We ran r²SCAN on monoclinic Sr₃Sm₂PuN₆ in C2/m, monoclinic (remark: 4f levels left out) and found that its energy above hull is 3 meV/atom, its density is 7.40 g/cm³ and its net moment without 4f moments is 2 μB per formula unit.
We ran r²SCAN on orthorhombic LaPt₅Sn₂ in Immm, orthorhombic and found that its plasma frequency is 3.57 eV, its rms Fermi velocity is 4.10 ×10⁵ m/s, its resistivity times mean free path is 17.8 ×10⁻¹⁶ Ω m², its lowest plasma frequency is 3.51 eV, its highest plasma frequency is 3.60 eV and its resistivity times mean free path along best axis is 16.3 ×10⁻¹⁶ Ω m².
When monoclinic C₁₈H₁₄N₂S₄ in P2₁/c, monoclinic is calculated with r2SCAN+rVV10, the energy above hull is 225 meV/atom, the cohesive energy is 5.03 eV/atom and the density is 1.55 g/cm³.
We ran r²SCAN on tetragonal Y₃Rh₅B₂ in P4/mbm, tetragonal and found that its absorption of a small sphere in water (400 to 700 nm) is 19 μm²/μm³ and its absorption of a small sphere in water (700 to 1350 nm) is 5.6 μm²/μm³.
We ran r2SCAN+rVV10 on trigonal BaSn₂Te₃ in P3̄m1, trigonal and found that its gap slope with pressure is -40.0 meV/GPa, its calculated gap slope with log volume is 1.62 eV, its calculated least direct gap slope with log volume is 1.62 eV and its hydrostatic bulk modulus is 40.4 GPa.
We ran r2SCAN+U on monoclinic Ni₂MnPtO₈ in P2/m, monoclinic and found that its field gradient Vzz (Ni) is -0.52 ×10²¹ V/m², its field gradient's asymmetry (Ni) is 0.20, its quadrupole coupling size (Ni) is 2.03 MHz, its highest NQR line (Ni) is 1.02 MHz, its field gradient Vzz (Mn) is -3.17 ×10²¹ V/m² and its field gradient's asymmetry (Mn) is 0.30.
We ran r²SCAN on monoclinic La₄CoGe in C2/c, monoclinic and found that its site moments (Co) is 0.73 μB.
When monoclinic La₈In in C2/m, monoclinic is calculated with r²SCAN, the mean Bader charge (La) is 0.20 e and the mean Bader charge (In) is -1.59 e.
We ran r2SCAN+rVV10 shifted to the HSE06 gap on triclinic Cr(N₂H₅)₂(SO₄)₂ in P1̄, triclinic and found that its refractive index at long wavelengths is 1.60, its electronic permittivity is 2.56, its refractive index at 589 nm is 1.61, its birefringence at long wavelengths is 0.020, its birefringence at 589 nm is 0.021 and its Abbe number is 83.
We ran r²SCAN on monoclinic BaW₂O₄(PO₄)₂ in P2₁/c, monoclinic and found that its bulk over shear modulus is 1.61, its longitudinal sound speed is 4.75 km/s, its transverse sound speed is 2.77 km/s, its mean sound speed is 3.07 km/s, its Debye temperature is 383 K and its minimum lattice thermal conductivity is 1.0 W/(m K).
When trigonal FrK₂H₃ in P3̄m1, trigonal is calculated with r2SCAN+rVV10, the distance to the next valence band is 1.31 eV.
When Rb3BrClF in P21/m is calculated with r2SCAN+rVV10, the mean electron effective mass is 0.43 m_e.